Computed values

Formula & Symmetry & Case & Functional & Remark & Result \\
\hline
GaSb & F-43m & helium interstitial at a coherent twin boundary (CTB) lying on (111), a rotation twin, charge 0 & HSE06 on r²SCAN geometries & not checked against measurements & defect–fault interaction energy at the energetically preferred fault site, negative if attractive -0.132 eV \\
electron-impact cracking of TaCl$_4$Br gas to TaCl$_4$⁺ + Br + 2e⁻ & - & - & PBE0-D3(BJ)//ωB97X-D3(BJ) & not checked against measurements & minimum energy thermochemically required for the reaction at 0 K 10.11 eV \\
oxygen interstitial in an amorphous HfO$_2$ capacitor stack with W(110) electrodes & - & 2.2 Å from the electrode's outer plane at interface 2, 8.8×10¹³ per cm² & LAK & one site in one model; includes another atom's leaving its site; includes a wider rearrangement of the stack; not checked against measurements & defect formation energy at the electrode Fermi level, referenced to O$_2$ molecules -5.05 eV \\
AlH(CH$_3$)$_2$* + CuCl* → AlH(CH$_3$)$_2$Cl* + Cu* step on the (001) surface of θ-CuAl$_2$ with Al termination & - & - & harmonic transition-state theory on rev-vdW-DF2 & this method missed its lab check on barriers; an adsorbate has partly split; the surface itself rearranges; no saddle, as the path falls straight to the products & log₁₀(k_−1/s⁻¹), reverse step, per site with θ = 1 for each reacting adsorbate, T = 300 °C 8.2 \\
Ru(10-10) slab with a single Cl-for-Ru substitution at 0.7 Å depth & - & Cl relaxes off the site & rev-vdW-DF2 & - & h_Cl above the clean-surface top atomic plane 1.18 Å; off-site relaxation distance of chlorine 1.93 Å; d$_{min}$(Cl–Ru) 2.43 Å; q$_{Bader}$(Cl) -0.48 e; max. host atom displacement 0.06 Å \\
amorphous oxide with a metal composition of In:Ga:Zn = 2:1:2 & - & O atom (bonded to 2 In and 1 Ga at 1.83 to 2.21 Å), defect-free, quenched sample 3 & r²SCAN with semicore states & such values missed their lab check; a learned potential made the glass & ¹⁷O quadrupolar coupling constant C_Q 4.47 MHz \\
a 4-atom Cu cluster on bare β-Si3N4(0001) & - & lowest form found, unreacted with the surface & r²SCAN+rVV10 & this method missed its lab check; the surface is metastable, as it has a lower form & average adatom–adatom binding energy per atom of the cluster, isolated-adatom reference (positive = attractive) 0.18 eV; ΔE for detaching one adatom to infinite separation on the surface 0.44 eV; energy per metal atom referenced to the bulk phase of the metal 0.28 eV; average binding energy per atom of the supported cluster, free-atom reference (positive = bound) 3.85 eV; splitting energy into 2-atom + 2-atom adsorbed clusters 0.56 eV \\
2H-WSe2 (P63/mmc) with As on 1% of the Se sites (3.2×10²⁰ cm⁻³) & - & bulk layered crystal, periodic array of neutral dopants, at the undoped r2SCAN+rVV10 lattice, no spin-orbit coupling & LAK on r²SCAN+rVV10 geometries & not checked against measurements; the sampled k-points may miss some valleys & E$_V$ − E$_F$ (undoped host with the same number of holes in jellium) 0.207 eV \\